First-principles data

formula	symmetry	system	functional	remark	E<sub>surf</sub> [J/m²]
calcium nickel nitride Ca<sub>2</sub>NiN<sub>2</sub>	I4/mmm	(110) slab, outermost layer Ca<sub>2</sub>NiN<sub>2</sub>, subsurface Ca<sub>2</sub>NiN<sub>2</sub>	r2SCAN	-	0.8
Ge(TeO<sub>3</sub>)<sub>2</sub>	P2<sub>1</sub>/c	(011) slab, outermost layer O, subsurface Te and O	r2SCAN	-	0.6
lanthanum aluminum titanium sulfide La<sub>3</sub>AlTiS<sub>7</sub>	P6<sub>3</sub>	(10-10) slab, outermost layer S, subsurface S and La	r2SCAN	-	0.8
KAgF4	I4/mcm	(112) surface, ending in F over 2 F	r2SCAN	-	0.3
zinc scandium indium sulfide ZnScInS<sub>4</sub>	Imma	(011) slab, outermost layer a half layer of In, subsurface Zn	r2SCAN	-	0.8
β-brass (CuZn)	-	(100) slab, outermost layer a half layer of Zn, subsurface Cu	r2SCAN	-	1.7
L12 ScPt3	Pm-3m	(110) surface, ending in half a plane of Pt over ScPt	r2SCAN	-	2.1
BaCaSn<sub>3</sub> intermetallic	Cmce	(110) slab, outermost layer Sn, subsurface Sn	r2SCAN	-	0.7
antiperovskite Sr<sub>3</sub>BiN	-	(110) slab, outermost layer a half layer of Sr, subsurface SrBiN	r²SCAN+rVV10	The ionisation energy lies outside the usual range, so it may be wrong	0.9
ScPS4	P-1	(011) surface, ending in S over S and Sc	r²SCAN+rVV10	-	0.3
L12 Cu<sub>3</sub>Al	-	(110) slab, outermost layer a half layer of CuAl, subsurface 2 Cu	r2SCAN	-	1.8
tantalum chromium phosphide TaCrP	Pnma	(001) slab, outermost layer Cr, subsurface P	r2SCAN	-	2.1
Magnéli phase V<sub>5</sub>O<sub>9</sub>	-	(10-1) slab, outermost layer O, subsurface O, O and 2 V	r2SCAN	-	1.1
Nb3Ir	Pm-3n	(111) surface, ending in half a plane of Ir over 3 Nb	r2SCAN	-	2.9
Y2CuFeO6	P21/c	(10-1) surface, ending in 2 O over O	r²SCAN+U	-	1.5
γ-barium metaphosphate	-	(100) slab, outermost layer O, subsurface O and Ba	r2SCAN	-	0.4